Computed values

When LiAsF₆ (lithium hexafluoroarsenate(V)) in C2/m is calculated with DFT-PBEsol, the calculated direct gap Eg,dir is 5.340 eV.